Calculated properties

According to HSE, BaSr2Au3Zn6Ga3 (Fmm2) (remark: doubtful: it includes the strain energy of another functional's geometry) has a mixing energy relative to BaAuZn2Ga and SrAuZn2Ga in the I4mm structure of 0.817 meV/atom.
At the GGA-PBEsol level, the Zr2MgN(11-20) surface (R3m) (8.2 Å thick film) shows a N(E) within ~0.2 eV of E_F of 0.817 states/eV per atom.
According to BEEF-vdW, CoLaN3 (C2/m) has a theoretical largest spacing between adjacent energy levels near the Fermi level of 0.517 eV and a theoretical energy separation between the highest filled and lowest empty states of 0.517 eV.
According to GGA-PBEsol, the (001) surface of Fe2Ni (Pnma) (11.3 Å film) has a net magnetization of 1.89 Bohr magnetons per atom.